First-principles data

With r2SCAN+rVV10, we obtain for Au_2/WC(0001)-W (clean surface, W-terminated) (lowest heaped or upright form) a shortest intracluster Au–Au distance of 2.50 Å, a d$_{min}$ to surface W of 2.69 Å, a Bader net charge on the supported cluster (positive = electron-deficient) of -0.73 e, a cluster-projected net spin moment, Hirshfeld scheme of 0.0 μB and an adhesion energy of the cluster to the support, without cluster relaxation energy (positive = attractive) of 3.86 eV.

Calculations on Au2 cluster adsorbed on clean TaC(100) (lowest heaped or upright form) with r2SCAN+rVV10 yield a shortest intracluster Au–Au distance of 2.49 Å, a d$_{min}$ to surface C of 2.07 Å, a Bader net charge on the supported cluster (positive = electron-deficient) of -0.46 e, a cluster-projected net spin moment, Hirshfeld scheme of 0.0 μB and an adhesion energy of the cluster to the support, without cluster relaxation energy (positive = attractive) of 2.91 eV.